Simulation summary

Crystal, Symmetry, lab value, Method, Remark, Result
Ba3Sc2GeV2AsO5, I4mm, -, DFT-r2SCAN, -, density 5.45 g/cm³; energy above competing phases 52 meV/atom; cohesive energy 5.63 eV/atom; states at Fermi level 0.12 per eV per atom
potassium aurate (KAuO2), Cmcm, -, DFT-r2SCAN, -, formation energy -0.91 eV/atom
Ag4O5Te(001) surface, I-4m2, -, DFT-r2SCAN, -, surface energy 0.62 J/m2
MoNO7Se, P2_1/c, -, r2SCAN+rVV10, -, volume 14.2 Å³/atom
CuNiF7, P-1, -, DFT-HSE06, -, computed least direct gap 1.87 eV
Cr2Cu5Ga3, C2/m, -, DFT-r2SCAN, -, density 8.23 g/cm³; energy above competing phases 42 meV/atom; cohesive energy 3.56 eV/atom; states at Fermi level 0.29 per eV per atom
Nb4Fe2Ge, Cmmm, -, DFT-r2SCAN, -, density 8.52 g/cm³; energy above competing phases 36 meV/atom; cohesive energy 5.76 eV/atom; states at Fermi level 0.73 per eV per atom
CaFeMgTe3, Cc, -, DFT-r2SCAN, -, density 3.99 g/cm³; energy above competing phases 178 meV/atom; cohesive energy 3.41 eV/atom
In2SSe, P3m1, -, optB86b-vdW, -, volume 32.4 Å³/atom
magnesium selenide (MgSe), Fm-3m, -, a fit to the RPA's screening (on r2SCAN's bands), -, inverse range of the screening 1.11 Å⁻¹
InN2Ti, P3, -, DFT-r2SCAN, -, density 6.14 g/cm³; energy above competing phases 97 meV/atom; cohesive energy 5.11 eV/atom; states at Fermi level 0.20 per eV per atom
AlBNa2O4, P2_1/c, -, DFT-r2SCAN, -, formation energy -2.61 eV/atom
IrO5Y2, P2_1/c, -, DFT-r2SCAN, -, magnetic moment 0.00 μB/atom
CoTi2Zr, P4/mmm, -, DFT-r2SCAN, the magnetic order is undecided, largest atomic moment 1.40 μB; magnetisation 0.17 T; size of the spin polarisation at Fermi level 5 %; lead of parallel spins over the best other order 3 meV per magnetic atom
zinc thioaluminate (ZnAl2S4), Fd-3m, -, derived from r2SCAN and from the RPA on formation and cohesion (on r2SCAN's orbitals), -, excess of the RPA's formation energy over the functional's -0.10 eV per atom
Hf4LaMo2, P4/nmm, -, DFT-r2SCAN, -, volume 21.9 Å³/atom
CaF2-type Ga2Pt, -, -, DFT-r2SCAN, -, formation energy -0.63 eV/atom
FMg2Se4V, Pm, -, r2SCAN+rVV10, the magnetic order is undecided, largest atomic moment 2.36 μB; magnetisation 0.08 T; size of the spin polarisation at Fermi level 6 %; lead of parallel spins over the best other order -39 meV per magnetic atom
Sc2Ni6Ga5, Pm-3, -, DFT-r2SCAN, -, shear modulus 70 GPa; Young's modulus 183 GPa
GeNbO, P2_1, -, DFT-r2SCAN, -, density 7.06 g/cm³; energy above competing phases 108 meV/atom; cohesive energy 5.84 eV/atom; states at Fermi level 0.27 per eV per atom
CrFSe3Zr, C2/m, -, r2SCAN+rVV10, -, volume 21.0 Å³/atom
MnPo2, R-3m, -, r2SCAN+rVV10, -, largest atomic moment 3.84 μB; magnetisation 0.43 T; size of the spin polarisation at Fermi level 62 %; lead of parallel spins over the best other order 35 meV per magnetic atom
AlBiGaLiMgPb, Pm, -, DFT-r2SCAN, -, formation energy -0.22 eV/atom
carbon tetrafluoride (CF4), I-43m, -, optB86b-vdW, -, formation energy -1.92 eV/atom
HfNiSe4, P-3m1, -, r2SCAN+rVV10, the magnetic order is undecided, largest atomic moment 0.16 μB; magnetisation 0.01 T; size of the spin polarisation at Fermi level 11 %; lead of parallel spins over the best other order 0.0 meV per magnetic atom
nickel ferrite (NiFe2O4), Imma, NiFe2O4 (Fd-3m): formation enthalpy -1084 kJ/mol (298 K), r2SCAN+U, -, formation energy -1.56 eV/atom
AsCa2MnO6, Cc, -, DFT-r2SCAN, -, magnetic moment 0.00 μB/atom
Lu3O4, C2/c, -, DFT-r2SCAN, -, density 9.58 g/cm³; energy above competing phases 95 meV/atom; cohesive energy 7.06 eV/atom
zirconyl nitrate (ZrO(NO3)2), Pna2_1, -, r2SCAN+rVV10, -, density 3.16 g/cm³; energy above competing phases 49 meV/atom; cohesive energy 4.82 eV/atom
MgO10V4, P-1, -, r2SCAN+U, -, shear modulus 51 GPa; Young's modulus 125 GPa
delafossite CuEuO2, -, -, DFT-r2SCAN, the magnetic order is undecided, magnetic moment 1.50 μB/atom
In2O5Ta2, Imm2, -, DFT-r2SCAN, -, density 7.27 g/cm³; energy above competing phases 134 meV/atom; cohesive energy 6.15 eV/atom; states at Fermi level 0.12 per eV per atom